Computed values

Task: estimate the r2SCAN+rVV10 result for cubic RbI (110)/orthorhombic Rb₂ZnCl₄ (010).
Answer: work of separation per unit area 0.303 J/m^2, shortest interfacial contact distance 3.18 angstrom and potential step due to the interface dipole -0.104 eV

Task: estimate the r2SCAN+rVV10 result for trigonal La₂O₃ (0001)/rhombohedral Bi₂Te₃ (0001).
Answer: work of separation per unit area 0.288 J/m^2, shortest interfacial contact distance 3.24 angstrom and potential step due to the interface dipole -0.0169 eV

Task: estimate the r2SCAN+rVV10 result for Fm-3m Pd(111) on Pm-3m HoRh(111).
Answer: work of separation per unit area 3.73 J/m^2, shortest interfacial contact distance 2.65 angstrom and CPD 1.33 eV

Task: estimate the r2SCAN+rVV10 result for cubic LiCl (100)/cubic SrSe (100).
Answer: work of separation per unit area 0.304 J/m^2, shortest interfacial contact distance 2.56 angstrom and potential step due to the interface dipole -0.138 eV

Task: estimate the r2SCAN+rVV10 result for F-43m GaP(110) on Pnnm InS(100).
Answer: work of separation per unit area 0.657 J/m^2, shortest interfacial contact distance 2.30 angstrom and potential step due to the interface dipole -0.101 eV

Task: estimate the r2SCAN+rVV10 result for Pm-3m HfRu(100) on P4/nmm WO3(001) (remark: this method failed a lab check: work of separation).
Answer: work of separation per unit area 2.66 J/m^2

Task: estimate the r2SCAN+rVV10 result for tetragonal SrMoO₄ (001)/trigonal SrMg₂As₂ (0001).
Answer: work of separation per unit area 0.918 J/m^2, shortest interfacial contact distance 1.98 angstrom and potential step due to the interface dipole -0.186 eV

Q: What does r2SCAN+rVV10 give for tetragonal InGaP₂ (112) [zincblende (110)]/cubic AlAs (110)?
A: The work of separation per unit area is 1.94 J/m^2, the shortest interfacial contact distance is 2.36 angstrom and the potential step due to the interface dipole is 0.0333 eV.

Q: What does r2SCAN+rVV10 give for SiO₂ (001) [P4₁2₁2]/tetragonal Zr₃GeO₈ (001)?
A: The work of separation per unit area is 2.83 J/m^2, the shortest interfacial contact distance is 1.65 angstrom and the potential step due to the interface dipole is 1.06 eV.

Q: What does r2SCAN+rVV10 give for cubic CdTe (110)/cubic BaTe (100)?
A: The work of separation per unit area is 0.286 J/m^2, the shortest interfacial contact distance is 2.95 angstrom and the potential step due to the interface dipole is 1.06 eV.

Task: estimate the r2SCAN+rVV10 result for fcc Al (111)/hexagonal Ru (0001).
Answer: work of separation per unit area 4.42 J/m^2, shortest interfacial contact distance 2.42 angstrom and CPD -1.03 eV

Q: What does r2SCAN+rVV10 give for monoclinic ZrTe₃ (001)/trigonal MgBr₂ (0001) (remark: this method failed a lab check: work of separation)?
A: The work of separation per unit area is 0.212 J/m^2.

Q: What does r2SCAN+rVV10 give for trigonal Si₃N₄ (101̄0)/pyroxene-type BiGaO₃ (001)?
A: The work of separation per unit area is 2.34 J/m^2, the shortest interfacial contact distance is 1.65 angstrom and the potential step due to the interface dipole is 1.49 eV.

Task: estimate the r2SCAN+rVV10 result for cubic ThN (100)/β-Mo₂N (100).
Answer: work of separation per unit area 2.29 J/m^2, shortest interfacial contact distance 2.07 angstrom and CPD -1.67 eV

Task: estimate the r2SCAN+rVV10 result for cubic RbCaF₃ (100)/tetragonal Rb₂CaH₄ (001).
Answer: work of separation per unit area 0.899 J/m^2, shortest interfacial contact distance 2.23 angstrom and potential step due to the interface dipole -0.297 eV

Task: estimate the r2SCAN+rVV10 result for P-3m1 TiSe2(0001) on I41/a ZrGeO4(112) (remark: this method failed a lab check: work of separation).
Answer: work of separation per unit area 0.402 J/m^2

Q: What does r2SCAN+rVV10 give for tetragonal MgF₂ (100)/cubic NaBr (100)?
A: The work of separation per unit area is 0.225 J/m^2, the shortest interfacial contact distance is 2.33 angstrom and the potential step due to the interface dipole is -0.0417 eV.

Task: estimate the r2SCAN+rVV10 result for P63/mmc Zr2InN(0001) on Fm-3m CdF2(111) (remark: this method failed a lab check: work of separation).
Answer: work of separation per unit area 2.80 J/m^2

Task: estimate the r2SCAN+rVV10 result for cubic CdS (110)/orthorhombic Sb₂Se₃ (100).
Answer: work of separation per unit area 0.360 J/m^2, shortest interfacial contact distance 3.09 angstrom and potential step due to the interface dipole 0.644 eV

Q: What does r2SCAN+rVV10 give for Pm-3m SrHg(110) on Pmc21 AlGaN2(100) [wurtzite (11-20)] (remark: this method failed a lab check: work of separation)?
A: The work of separation per unit area is 1.33 J/m^2.

Q: What does r2SCAN+rVV10 give for rhombohedral Sb (0001)/trigonal MgBr₂ (0001) (remark: this method failed a lab check: work of separation)?
A: The work of separation per unit area is 0.172 J/m^2.

Task: estimate the r2SCAN+rVV10 result for cubic NaBr (110)/defect chalcopyrite ZnAl₂Te₄ (100), coincidence cell 3.
Answer: work of separation per unit area 0.124 J/m^2, shortest interfacial contact distance 3.29 angstrom and potential step due to the interface dipole 0.127 eV

Task: estimate the r2SCAN+rVV10 result for cubic SrO (100)/tetragonal ZrO₂ (100), coincidence cell 3.
Answer: work of separation per unit area 1.91 J/m^2, shortest interfacial contact distance 2.22 angstrom and potential step due to the interface dipole -2.42 eV

Task: estimate the r2SCAN+rVV10 result for tetragonal Ca₃BN₃ (100)/tetragonal MgH₂ (110).
Answer: work of separation per unit area 0.982 J/m^2, shortest interfacial contact distance 1.98 angstrom and potential step due to the interface dipole -1.01 eV

Task: estimate the r2SCAN+rVV10 result for trigonal MgI₂ (0001)/trigonal MgCl₂ (0001).
Answer: work of separation per unit area 0.157 J/m^2, shortest interfacial contact distance 3.77 angstrom and potential step due to the interface dipole -0.00388 eV

Q: What does r2SCAN+rVV10 give for β-PbF₂ (110)/orthorhombic PbZrO₃ (100)?
A: The work of separation per unit area is 0.814 J/m^2, the shortest interfacial contact distance is 2.14 angstrom and the potential step due to the interface dipole is -0.0799 eV.

Q: What does r2SCAN+rVV10 give for Fm-3m Pt(110) on Pnma LaFeO3(100) (remark: this method failed a lab check: work of separation)?
A: The work of separation per unit area is 1.98 J/m^2.

Task: estimate the r2SCAN+rVV10 result for Pnma GeSe(001) on R-3m Sb2Te3(0001).
Answer: work of separation per unit area 0.256 J/m^2, shortest interfacial contact distance 3.22 angstrom and potential step due to the interface dipole 0.0732 eV

Q: What does r2SCAN+rVV10 give for trigonal BaMg₂Sb₂ (101̄1)/trigonal BaMg₂Bi₂ (101̄1)?
A: The work of separation per unit area is 0.959 J/m^2, the shortest interfacial contact distance is 2.89 angstrom and the potential step due to the interface dipole is -0.0615 eV.

Task: estimate the r2SCAN+rVV10 result for cubic GaP (110)/cubic SrTiO₃ (110), coincidence cell 3.
Answer: work of separation per unit area 0.730 J/m^2, shortest interfacial contact distance 1.62 angstrom and potential step due to the interface dipole 0.293 eV

Task: estimate the r2SCAN+rVV10 result for tetragonal BaTiO₃ (110)/monoclinic LaTaO₄ (100).
Answer: work of separation per unit area 1.34 J/m^2, shortest interfacial contact distance 2.36 angstrom and potential step due to the interface dipole 0.262 eV

Task: estimate the r2SCAN+rVV10 result for hexagonal GaN (101̄0)/tetragonal ZrO₂ (101), coincidence cell 2.
Answer: work of separation per unit area 1.43 J/m^2, shortest interfacial contact distance 1.86 angstrom and potential step due to the interface dipole 0.359 eV